DFT results

1. Ni3ZnNaO5 [#2]: r2SCAN net moment 0.0 μB per atom
2. Zr2NCl2 [P-3m1]: r²SCAN+rVV10 net moment 0.0 μB per atom
3. Ge2ON2 [Cmc21]: r²SCAN+D4 net moment 0.0 μB per atom
4. antimony phosphate (SbPO4) [#11]: HSE06 net moment 0.0 μB per atom
5. Bi2LaTe2I5 [#6]: r2SCAN net moment 0.0 μB per atom
6. Pd2NaSi2 [#139]: r2SCAN net moment 0.0 μB per atom
7. TlGeI2Br [Cm]: r²SCAN+rVV10 net moment 0.0 μB per atom
8. ZrScGe [#129]: PBEsol net moment 0.0 μB per atom
9. MoSrBaO5 [#33]: r2SCAN net moment 0.0 μB per atom
10. NaCl-type thorium monocarbide: PBEsol net moment 0.0 μB per atom
11. RuLiAs [#129]: r2SCAN net moment 0.0 μB per atom
12. Li2NaSF [#123]: HSE06+D3 net moment 0.0 μB per atom
13. ZrCo2Ge2 [I4/mmm]: r2SCAN net moment 0.0 μB per atom
14. ZrMgSe2 [#194]: r2SCAN net moment 0.0 μB per atom
15. Be2OsHf [#225]: r2SCAN net moment 0.0 μB per atom
16. CdAgLa [#189]: r2SCAN net moment 0.0 μB per atom
17. Hg5Sn2F12 [P-1]: r²SCAN+rVV10 net moment 0.0 μB per atom
18. Ir4Mg3Ge [#229]: r2SCAN net moment 0.0 μB per atom
19. 1T-TiSeS [#156]: vdW-DF3-opt2 net moment 0.0 μB per atom
20. HgBa [#221]: PBE net moment 0.0 μB per atom
21. Pt2YKSb2 [#194]: PBEsol net moment 0.0 μB per atom
22. thallium antimony sulfide (TlSbS2) [#8]: HSE06 net moment 0.0 μB per atom
23. Na4Si5O12 [#46]: r²SCAN+rVV10 net moment 0.0 μB per atom
24. LiNa2Br3 [#164]: r2SCAN net moment 0.0 μB per atom
25. chromium(III) sulfide (Cr2S3) [#167]: r2SCAN net moment 1.2 μB per atom
26. In3TlAsP3 [#25]: r²SCAN+rVV10 net moment 0.0 μB per atom
27. ordered CsBr1.5Cl1.5 [#160]: r²SCAN+rVV10 net moment 0.0 μB per atom
28. In4Sr [#139]: r2SCAN net moment 0.0 μB per atom
29. Na2PtI6 [P-31m]: r²SCAN+rVV10 net moment 0.0 μB per atom
30. chalcopyrite-type zinc silicon phosphide: r2SCAN net moment 0.0 μB per atom
31. ordered CdIn0.5Al0.5S2 [#121]: HSE06 net moment 0.0 μB per atom
32. PtSrNaH6 [#216]: PBEsol net moment 0.0 μB per atom